CSe2 (Cmce) by HSE => computed bandgap energy 2.44 eV
Au1 Ca1 P1 (P6$_{3}$/mmc, no. 194) by r2SCAN, with independent particles => extinction coefficient k of the film at 248 nm 1.77, 248 nm refractive index (RI) of the film 2.14
As1 In1 Se3 (Cmc2$_{1}$, no. 36) by r2SCAN+rVV10 => heat of formation -0.40 eV per atom
hcp magnesium by r²SCAN => product λ⟨ω²⟩ of EPC constant and mean square phonon frequency in r2SCAN, with any SOC correction 133 meV², logarithmic average phonon frequency ω$_{log}$ 20.9 meV
Sn1 Sr2 (Pnma, no. 62) by r2SCAN+rVV10 => density 4.33 g/cm^3, energy above the convex hull of competing phases -68 meV per atom, energy of cohesion 3.22 eV per atom [measured: density = 4.29 g/cm³ (NiSiTi type, X-ray diffraction)]
La1 Mg6 Sn2 (P4/mmm, no. 123), (113) surface by r²SCAN => vacuum work function 3.72 eV
ScTiO (P-3m1) by r²SCAN => average volume per atom 13.6 Å³/atom
Na2 Ni3 O5 (P$\bar{1}$, no. 2) by HSE => net magnetization 0.00 μB/atom